Simulation summary

Within r2SCAN+rVV10, initially bare Mo(110), after adsorbing 1.2 N per nm² (0.84 nm² cell) (remark: from a provisional projection) is found to have a mean ICOHP per N-Mo bond, added N with 2 Mo neighbors of -6.34 eV and a mean BO(N–Mo) by ICOBI, added N bonded to 2 Mo of 0.98.